Computed values

With DFT (PBEsol), we obtain for Al7Ta3N12 (space group P31m) a density ρ of 6.16 g/cc and a decomposition energy (negative if stable) of 178 meV per atom.
With r2SCAN meta-GGA, we obtain for orthorhombic B2Be13LiPd2 (space group Amm2) a heat of formation of -0.20 eV/atom.